Computed values

crystal; symmetry; system; theory; result
Ti2SSe3; P3m1, trigonal; on the lattice of Sn2SSe3; PBE+D3(BJ); "mean NN distance 2.581 Å; mean distance between the titanium site and the 6 closest atoms 2.595 Å"
Co2PtAl2; I4/mmm, tetragonal; on the lattice of Co2CuAl2; DFT-PBE; "mean NN distance 2.470 Å; mean distance between the platinum site and the 14 closest atoms 2.765 Å"